Crystal & Space group & Theory & Total energy with respect to the P4mm configuration with 40% unlike-atom pairs [meV atom⁻¹] \\
\hline
orthorhombic In3 N6 Sc2 Y1 & Imm2 & GGA-PBEsol & -0.384 \\